Computed values

crystal & case & method & remark & C 1s binding energy (referenced to the vacuum level of the adsorbate-free surface, calibrated to one measured line) [eV] \\
\hline
OH-terminated α-cristobalite SiO2(101) bearing 4.9 single Si–OH groups per square nanometer & C atom (in C9H17HfN2O3; bonded to 3 H and N; one of 4 alike) of the adsorbed product of the step O-Hf(C5H5)(NMe2)2* + O3 → O-Hf(NMe2)2(C5H5O3)* (earlier: HfCp(NMe2)3 binds at O-H and loses NMe2 as HNMe2), areal coverage of 0.61 per square nanometer & PBEsol ΔSCF on r2SCAN+rVV10 geometries & its lab check passed, but had no case like this; the product may have lower forms & 291.01 \\